Computed values

| compound | case | method | remark | result |
|---|---|---|---|---|
| bare Cu(111) slab | reaction CoCp(CO)2 → Co(C5H5)(CO)* + CO* (CoCp(CO)2 = dicarbonyl(cyclopentadienyl)cobalt) at a full inhibitor layer of butanethiol (bound by BuSH → C4H9S* + ½ H2; 6.1 per nm²), less one molecule per cell,, 1.48 nm² cell | r2SCAN+rVV10 | - | transition-state Bader charge of the reacting Co atom 0.50 e; transition-state Bader charge of the reacting C atom 0.90 e |
| bare Co(0001) slab | reaction MoCl5 → MoCl4* + Cl* at a full inhibitor layer of butanal (bound by butanal → C4H7O* + ½ H2; 6.1 per nm²), 1.47 nm² cell | r2SCAN+rVV10 | an unconfirmed saddle; the inhibitors move aside, over an unknown barrier | transition-state Bader charge of the reacting Co atom 0.15 e; transition-state Bader charge of the reacting Mo atom 1.81 e; transition-state Bader charge of the reacting Cl atom -0.68 e |